{"formula": "GaInTe2", "case": "two-dimensional structure, bilayer, 180° twist, Te on top of In", "xc": "LDA", "remark": "doubtful", "ionization potential [eV]": 5.22}
{"formula": "S2Zr", "case": "two-dimensional structure, parallel-stacked bilayer with S directly above non-interfacial S", "xc": "PBE+D3(BJ)", "ionization potential [eV]": 6.37}
{"formula": "Bi2SeTe2", "case": "two-dimensional structure, parallel-stacked bilayer, Te on top of Te", "xc": "r2SCAN", "remark": "doubtful", "ionization potential [eV]": 5.94}
{"formula": "Cl2Co", "case": "two-dimensional structure, parallel-stacked bilayer, Cl on top of Co", "xc": "rev-vdW-DF2", "ionization potential [eV]": 6.39}
{"formula": "S2W", "case": "two-dimensional structure, 180°-twisted bilayer, S-on-S stacking", "xc": "LDA", "ionization potential [eV]": 5.80}
{"formula": "GeI2LaLu", "case": "two-dimensional structure, bilayer, 180° twist, I on top of Lu", "xc": "PBE+D3(BJ)", "remark": "doubtful", "ionization potential [eV]": 4.36}
{"formula": "MoSe2", "case": "two-dimensional structure, 180°-twisted bilayer, Se-on-Se stacking", "xc": "rev-vdW-DF2", "ionization potential [eV]": 5.54}
{"formula": "AsBrZr", "case": "two-dimensional structure, parallel-stacked bilayer, As on top of Br", "xc": "LDA", "remark": "doubtful", "ionization potential [eV]": 4.99}
{"formula": "InScSTe2", "case": "sheet", "xc": "PBE", "remark": "doubtful", "ionization potential [eV]": 4.88}
{"formula": "PtSe2", "case": "two-dimensional structure, parallel-stacked bilayer, Se on top of Pt", "xc": "LDA", "ionization potential [eV]": 5.36}
{"formula": "SSeW", "case": "two-dimensional structure, bilayer, 180° twist, S above a hollow site", "xc": "HSE06@PBE", "remark": "doubtful", "ionization potential [eV]": 4.53}
{"formula": "Bi2GeTe4", "case": "two-dimensional structure", "xc": "PBE", "ionization potential [eV]": 4.97}
{"formula": "SeTe2Y2", "case": "two-dimensional structure, parallel-stacked bilayer, Te on top of Y", "xc": "revPBE+D3(BJ)-ATM", "ionization potential [eV]": 5.56}
{"formula": "MoS2", "case": "sheet, two layers, turned 180°, S over Mo", "xc": "rSCAN", "ionization potential [eV]": 5.67}
{"formula": "PtS2", "case": "sheet, two layers, turned 180°, S over a deeper S", "xc": "PBE+D3(BJ)", "remark": "doubtful", "ionization potential [eV]": 5.66}
{"formula": "GaSe", "case": "two-dimensional structure, parallel-stacked bilayer, Se on top of Ga", "xc": "vdW-DF-cx", "ionization potential [eV]": 5.46}
{"formula": "SSeZr", "case": "two-dimensional structure, bilayer, 180° twist, Se on top of S", "xc": "PBE", "remark": "doubtful", "ionization potential [eV]": 5.63}
{"formula": "SbScSe2Te", "case": "two-dimensional structure, parallel-stacked bilayer, Te on top of Se", "xc": "PBE+D3(BJ)", "remark": "doubtful", "ionization potential [eV]": 3.92}
{"formula": "BiSbS3", "case": "sheet, two layers, turned 180°, S over S", "xc": "PBE+D3(BJ)", "remark": "doubtful", "ionization potential [eV]": 6.03}
{"formula": "PbSe", "case": "two-dimensional structure, 2L, θ = 0°, Pb-over-hollow registry", "xc": "LDA", "remark": "doubtful", "ionization potential [eV]": 6.05}
{"formula": "MoTe2", "case": "sheet", "xc": "LDA", "ionization potential [eV]": 5.09}
{"formula": "Bi2Te3", "case": "two-dimensional structure, 180°-twisted bilayer, Te-on-Te stacking", "xc": "rev-vdW-DF2", "ionization potential [eV]": 5.32}
{"formula": "CuI", "case": "two-dimensional structure, 180°-twisted bilayer, I-on-I stacking", "xc": "PBEsol+D3(BJ)+SOC", "ionization potential [eV]": 4.42}
{"formula": "InS", "case": "two-dimensional structure, parallel-stacked bilayer, S on top of In", "xc": "optB88-vdW", "ionization potential [eV]": 6.42}
{"formula": "Ga2SSe", "case": "two-dimensional structure, bilayer, 180° twist, S above a hollow site", "xc": "HSEsol", "remark": "doubtful", "ionization potential [eV]": 6.00}
{"formula": "Sb2SeTe2", "case": "two-dimensional structure, bilayer, 180° twist, Se on top of Te", "xc": "LDA", "remark": "doubtful", "ionization potential [eV]": 4.47}
{"formula": "MoSeTe", "case": "two-dimensional structure, parallel-stacked bilayer, Se on top of Te", "xc": "PBE+D3(BJ)", "remark": "doubtful", "ionization potential [eV]": 4.18}
{"formula": "SbGaSe2S", "case": "sheet", "xc": "LDA", "remark": "doubtful", "ionization potential [eV]": 5.48}
{"formula": "InSe", "case": "two-dimensional structure, bilayer, 180° twist, Se above a hollow site", "xc": "HSE06", "ionization potential [eV]": 6.05}
{"formula": "Se2W", "case": "two-dimensional structure, parallel-stacked bilayer, Se on top of Se", "xc": "r2SCAN+rVV10", "ionization potential [eV]": 5.29}
{"formula": "HfSeTe", "case": "sheet, two layers, turned 180°, Te over Te", "xc": "vdW-DF2", "remark": "doubtful", "ionization potential [eV]": 5.33}
{"formula": "Ge2S5SbSc", "case": "two-dimensional structure", "xc": "rVV10", "remark": "doubtful", "ionization potential [eV]": 6.67}